1. Tl4SiSe4 in C2/c, #15: r2SCAN+rVV10 mean electron effective mass 0.61 m_e